First-principles data

Within GGA-PBE, monoclinic GeHfN8Si3Sn in Pm (1.5 GPa) (remark: doubtful) is found to have a hole mass (harmonic mean over directions) of 1.565 m_e.